First-principles data

transition-state theory on r²SCAN+rVV10 predicts that the etch step (*Si)2(*SiCl)SnCl + Cl2(g) → (*Si)(*SiCl)SnCl2 + *SiCl (Cl2 breaking the Sn-Si back bond; Sn in place of the reacting Si atom) on Si(100)-(2×1), with one Cl on each dimer atom (1.18 nm² cell) (remark: this method missed its lab check on barriers; a higher saddle may lie on the way; a lower path may exist) has a log10 of the rate of crossing the barrier in s⁻¹ (from the gas at 1 Torr, per free site, 25 °C) of -3.4, a log10 of the rate of crossing the barrier in s⁻¹ (from the gas at 1 Torr, per free site, 250 °C) of -1.1, a log10 of the rate of crossing the barrier in s⁻¹ (from the gas at 1 Torr, per free site, 600 °C) of 0.3, a log10 of the rate constant of crossing the barrier in s⁻¹ (from the adsorbed state, 25 °C) of 3.0 and a log10 of the rate constant of crossing the barrier in s⁻¹ (from the adsorbed state, 250 °C) of 6.6.